Simulation summary

We ran r2SCAN+rVV10 on the Ir(001)–CaWO4(001) (scheelite structure) interface (remark: this method failed a lab check: a work of adhesion's change between two substrates) and found that its interfacial cleavage energy is 0.94 J m-2, its interfacial work of adhesion (bounded above by 2γ of the metal) is 0.94 J m-2 and its wetting angle θ is 137 degrees.
When Fm-3m PtSn2(111)/F-43m GaAs(111)B is calculated with r2SCAN+rVV10 (remark: this method failed a lab check: work of separation), the work of separation (WoS) is 1.16 J m-2.
When Pm-3m ScRh3(110)/P-3m1 Cs2PtC2(10-10) is calculated with r2SCAN+rVV10 (remark: this method failed a lab check: work of separation), the work of separation (WoS) is 0.75 J m-2.
When P21/c NdCuS2(001) on I41/amd LuVO4(100) is calculated with r2SCAN+rVV10, the work of separation (WoS) is 0.74 J m-2, the shortest interatomic distance across the interface is 2.03 Å and the interface dipole (ID) is 0.48 eV.
When Tl(0001) on Sr-ended SrSnO3(010) (orthorhombic perovskite structure) is calculated with r2SCAN+rVV10 (remark: this method failed a lab check: a work of adhesion's change between two substrates), the interfacial cleavage energy is 0.62 J m-2, the interfacial work of adhesion (bounded above by 2γ of the metal) is 0.62 J m-2 and the wetting angle θ is 71 degrees.
When R-3m Ba3V2O8(01-12) on Pnma Sb2S3(100) is calculated with r2SCAN+rVV10, the work of separation (WoS) is 0.43 J m-2, the shortest interatomic distance across the interface is 2.25 Å and the interface dipole (ID) is -1.23 eV.
When Pm-3m LaPd3(111)/Pnnm FeP2(001) is calculated with r2SCAN+rVV10 (remark: this method failed a lab check: work of separation), the work of separation (WoS) is 2.93 J m-2.
When F-43m SiC(110)/P4mm PbTiO3(100) is calculated with r2SCAN+rVV10, the work of separation (WoS) is 2.40 J m-2, the shortest interatomic distance across the interface is 1.66 Å and the interface dipole (ID) is 1.91 eV.